BaB3N3F2 (P-1) by the Bethe-Salpeter equation (on r2SCAN's bands) => binding energy of the lowest singlet exciton by the Bethe-Salpeter equation 1.110 eV, height of the first bright exciton above the lowest singlet 22 meV, separation of the lowest singlet from the first that isn't dark 22 meV, total oscillator strength of the first bright exciton 4.17 per nm³, best-polarised oscillator strength of the first bright exciton 12.5 per nm³, height of the lowest singlet exciton above the lowest triplet 124.3 meV